Calculated properties

| formula | space group | system | functional | remark | result |
|---|---|---|---|---|---|
| amorphous GeSe with one added Ni atom | - | mean over cells' lowest sites | r2SCAN+rVV10 on r2SCAN geometries | not checked against measurements; a learned potential made the glass | (0/-1) thermodynamic transition level above the valence band edge 0.78 eV |
| monoclinic ZrO₂ | P2₁/c | Ag dopant on a Zr site (Ag_Zr) | r2SCAN with HSE06 band edges | less sure for a partly filled d or f shell; the host's gap may be too narrow | (+1/-1) thermodynamic transition level above the valence band edge 1.24 eV; (+1/-1) thermodynamic transition level below the conduction band edge 3.97 eV |
| amorphous Si₃N₄ with one added Mn atom | - | mean over cells' lowest sites | DFT (r2SCAN) | not checked against measurements; a learned potential made the glass; the guest binds to a flaw of the glass in some cells; charge or spin leaves the guest in some cells; inside a band | (+3/+2) thermodynamic transition level above the valence band edge -0.33 eV |
| hexagonal La₂O₃ | - | Cu dopant on a La site (Cu_La) | hybrid DFT (HSE06) | less sure for a partly filled d or f shell; r2SCAN misplaces the host's 4f levels; a charge may not be stable; the host's gap may be too narrow; this method missed its lab check | (0/-1) thermodynamic transition level above the valence band edge 1.51 eV; (0/-1) thermodynamic transition level below the conduction band edge 3.73 eV |
| ZnGaInO₄ | P2/m | Si dopant on a Ga site paired with a N dopant on an O site (Si_Ga–N_O), with its cations ordered, on the O site with 2 Ga + 2 Zn neighbours at a mean 2.03 Å, net spin 1 μB at charge +3 and 0 μB at charge +2 | DFT (r2SCAN) | the pair isn't bound at some charges; one charge would lose its carrier to a band; this method missed its lab check | (+3/+2) thermodynamic transition level above the valence band edge -0.30 eV; (+3/+2) thermodynamic transition level below the conduction band edge 2.09 eV |
| ordered In₀.₂₅Al₀.₇₅P | P4̄3m | Sb dopant on an Al site (Sb_Al), an ordered alloy | G0W0@r2SCAN + r2SCAN relaxation energies | a charge may not be stable; the host's gap may be too narrow; not converged with the cell's size; not checked against measurements | (0/-1) thermodynamic transition level above the valence band edge 2.55 eV |
| wurtzite AlN | P6₃mc | Zn dopant on an Al site paired with a Ca dopant on an Al site (Zn_Al–Ca_Al), in its lowest form at each charge | hybrid DFT (HSE06) | not checked against measurements | (0/-1) thermodynamic transition level above the valence band edge 0.91 eV; pressure coefficient of the (0/-1) transition level relative to the valence band maximum 2 meV/GPa; ∂(E_CBM − ε(0/-1))/∂P 42 meV/GPa |
| zincblende BP | F4̄3m | Pd dopant on a B site (Pd_B) | DD-RSH-CAM | less sure for a partly filled d or f shell | (+1/0) thermodynamic transition level above the valence band edge 0.78 eV; (+1/0) thermodynamic transition level below the conduction band edge 1.18 eV; (0/-1) thermodynamic transition level above the valence band edge 1.44 eV; (0/-1) thermodynamic transition level below the conduction band edge 0.51 eV |
| wurtzite BeO | P6₃mc | O vacancy defect (Vac_O), net spin 1 μB at charge -3 and 0 μB at charge -4, in a metastable form at charge -3 | DFT (r2SCAN) | one charge is never the lowest (negative U); the same atoms are lower as another defect; an unsure charge correction; this method missed its lab check | (-3/-4) thermodynamic transition level above the valence band edge 8.00 eV; (-3/-4) thermodynamic transition level below the conduction band edge 0.55 eV |
| interstitial N inside the layer in free-standing monolayer InSe | - | - | r2SCAN+rVV10 + SOC | such values missed their lab check | (+1/0) thermodynamic transition level above the valence band edge 0.12 eV; (+1/0) thermodynamic transition level below the conduction band edge 1.93 eV; CTL (+1/0) w.r.t. vacuum -6.12 eV; (0/-1) thermodynamic transition level above the valence band edge 0.99 eV; (0/-1) thermodynamic transition level below the conduction band edge 1.06 eV; CTL (0/-1) w.r.t. vacuum -5.25 eV |
| amorphous HfO₂ with one added Ru atom | - | mean over cells' lowest sites | DD-PBE0 on r2SCAN geometries | not checked against measurements; a learned potential made the glass | (+2/0) thermodynamic transition level above the valence band edge 3.54 eV |
| ordered AlSb₀.₁₂₅As₀.₈₇₅ | F4̄3m | Se dopant on an As site (Se_As), an ordered alloy, on the 24g site with 4 Al neighbours at a mean 2.47 Å | DD-RSH-CAM + a hydrogenic model with r2SCAN's band mass | this method missed its lab check | (+1/0) thermodynamic transition level above the valence band edge 1.75 eV; (+1/0) thermodynamic transition level below the conduction band edge 0.03 eV |